formula	symmetry	method	largest spin moment on one atom [μB]
Nb4VSe8	P63/mmc	HSE	1.944